DFT results

| Crystal | Symmetry | Functional | Result |
|---|---|---|---|
| Rb2NaUS4 | #10 | r²SCAN+rVV10 | nearest-neighbour bond length d(U–S) 2.53 Å; nearest-neighbour bond length d(Na–S) 2.86 Å; nearest-neighbour bond length d(Rb–S) 3.21 Å |
| Mg4IrAu3 | #123 | r²SCAN | nearest-neighbour bond length d(Mg–Ir) 2.69 Å; nearest-neighbour bond length d(Mg–Au) 2.82 Å |
| YbFe2Al10 | #63 | r²SCAN | nearest-neighbour bond length d(Fe–Al) 2.49 Å; shortest Al–Al bond length 2.54 Å; nearest-neighbour bond length d(Yb–Al) 3.07 Å |
| Sn6NbOF15 | #9 | r²SCAN | nearest-neighbour bond length d(Nb–O) 1.78 Å; nearest-neighbour bond length d(Nb–F) 1.93 Å; nearest-neighbour bond length d(Sn–F) 2.05 Å |
| HgC2NH8Br3 | #11 | r²SCAN+rVV10 | nearest-neighbour bond length d(N–H) 1.03 Å; nearest-neighbour bond length d(H–C) 1.09 Å; nearest-neighbour bond length d(H–Br) 2.39 Å; nearest-neighbour bond length d(Hg–Br) 2.49 Å |
| Mn3Sb5O9I3 | #2 | r²SCAN+U+rVV10 | nearest-neighbour bond length d(Sb–O) 1.95 Å; nearest-neighbour bond length d(Mn–O) 2.01 Å; nearest-neighbour bond length d(Mn–I) 2.88 Å |
| PdPtSb4 | #14 | r²SCAN | nearest-neighbour bond length d(Pd–Sb) 2.69 Å; nearest-neighbour bond length d(Pt–Sb) 2.70 Å |
| Sr2ZnRuO6 | I4/m | r²SCAN | nearest-neighbour bond length d(Ru–O) 1.91 Å; nearest-neighbour bond length d(Zn–O) 2.05 Å; nearest-neighbour bond length d(Sr–O) 2.59 Å |
| LiSrAlSb2 | #156 | r²SCAN+rVV10 | nearest-neighbour bond length d(Al–Sb) 2.60 Å; nearest-neighbour bond length d(Li–Sb) 2.73 Å; nearest-neighbour bond length d(Sr–Sb) 3.23 Å |
| Ba2CaIr | #71 | r²SCAN+rVV10 | nearest-neighbour bond length d(Ca–Ir) 2.84 Å; nearest-neighbour bond length d(Ba–Ir) 3.00 Å |
| ordered Ti2In0.5Ga0.5C | #187 | r²SCAN | nearest-neighbour bond length d(Ti–C) 2.11 Å; nearest-neighbour bond length d(Ti–Ga) 2.83 Å; nearest-neighbour bond length d(Ti–In) 3.02 Å |
| PbCdOCl2 | #14 | r²SCAN | nearest-neighbour bond length d(Cd–O) 2.21 Å; nearest-neighbour bond length d(Pb–O) 2.25 Å; nearest-neighbour bond length d(Cd–Cl) 2.51 Å |
| Li4FePo3O12 | #3 | r²SCAN | nearest-neighbour bond length d(Li–O) 1.90 Å; nearest-neighbour bond length d(Fe–O) 1.98 Å; nearest-neighbour bond length d(Po–O) 2.01 Å |
| La2PdTe | #63 | r²SCAN+rVV10 | shortest Pd–Pd bond length 3.04 Å; nearest-neighbour bond length d(La–Pd) 3.08 Å; nearest-neighbour bond length d(La–Te) 3.21 Å |
| Ac2AsH2I | #164 | r²SCAN | nearest-neighbour bond length d(Ac–H) 2.54 Å; nearest-neighbour bond length d(Ac–As) 3.16 Å; nearest-neighbour bond length d(H–I) 3.40 Å |
| CsHBr2 | I4/mcm | r²SCAN+rVV10 | nearest-neighbour bond length d(H–Br) 1.70 Å; nearest-neighbour bond length d(Cs–Br) 3.68 Å |
| Co2SnAs | #14 | r²SCAN | nearest-neighbour bond length d(Co–As) 2.27 Å; nearest-neighbour bond length d(Co–Sn) 2.52 Å |
| CrNb2S6 | #12 | r²SCAN+rVV10 | nearest-neighbour bond length d(Nb–S) 2.37 Å; nearest-neighbour bond length d(Cr–S) 2.40 Å |
| La4ReBr5 | #12 | r²SCAN+rVV10 | nearest-neighbour bond length d(La–Re) 2.63 Å; nearest-neighbour bond length d(La–Br) 3.04 Å |
| RbNa2PO4 | I-42m | r²SCAN | nearest-neighbour bond length d(P–O) 1.55 Å; nearest-neighbour bond length d(Na–O) 2.32 Å; nearest-neighbour bond length d(Rb–O) 2.86 Å |
| Nb4W3 | #8 | r²SCAN | shortest W–W bond length 2.75 Å; nearest-neighbour bond length d(Nb–W) 2.77 Å |
| RbCeMnS3 | Cmcm | r²SCAN+rVV10 | nearest-neighbour bond length d(Mn–S) 2.35 Å; nearest-neighbour bond length d(Ce–S) 2.85 Å; nearest-neighbour bond length d(Rb–S) 3.38 Å |
| Zr3Co8Al | R3m | r²SCAN | shortest Co–Co bond length 2.41 Å; nearest-neighbour bond length d(Zr–Co) 2.76 Å; nearest-neighbour bond length d(Co–Al) 2.77 Å |
| Hf3NiIr2Al3 | #189 | r²SCAN | nearest-neighbour bond length d(Ni–Al) 2.45 Å; nearest-neighbour bond length d(Hf–Ir) 2.75 Å |
| Ba8SbAs3Br4 | #166 | r²SCAN+rVV10 | nearest-neighbour bond length d(Ba–As) 3.25 Å; nearest-neighbour bond length d(Ba–Sb) 3.35 Å; nearest-neighbour bond length d(Ba–Br) 3.45 Å |
| La3Ni6P5 | Pmmn | r²SCAN | nearest-neighbour bond length d(Ni–P) 2.24 Å; shortest Ni–Ni bond length 2.44 Å; nearest-neighbour bond length d(La–P) 2.95 Å; nearest-neighbour bond length d(La–Ni) 2.99 Å |
| Cs2TlYBr6 | #14 | r²SCAN+rVV10 | nearest-neighbour bond length d(Y–Br) 2.79 Å; nearest-neighbour bond length d(Tl–Br) 3.20 Å; nearest-neighbour bond length d(Cs–Br) 3.58 Å |
| RhPdSn | P63/mmc | r²SCAN | nearest-neighbour bond length d(Rh–Sn) 2.59 Å; shortest Pd–Pd bond length 2.80 Å |
| SrMgCdCl6 | P-31c | r²SCAN+rVV10 | nearest-neighbour bond length d(Mg–Cl) 2.50 Å; nearest-neighbour bond length d(Cd–Cl) 2.62 Å; nearest-neighbour bond length d(Sr–Cl) 2.90 Å |
| Sr2Pd4InSn | #164 | r²SCAN | nearest-neighbour bond length d(Pd–In) 2.71 Å; nearest-neighbour bond length d(Pd–Sn) 2.71 Å; nearest-neighbour bond length d(Sr–Pd) 3.11 Å |
| Pd6AuAl2 | #12 | r²SCAN | nearest-neighbour bond length d(Pd–Al) 2.66 Å; nearest-neighbour bond length d(Pd–Au) 2.72 Å |
| CaAgHgCl5 | C2/c | r²SCAN+rVV10 | nearest-neighbour bond length d(Hg–Cl) 2.41 Å; nearest-neighbour bond length d(Ag–Cl) 2.46 Å; nearest-neighbour bond length d(Ca–Cl) 2.67 Å |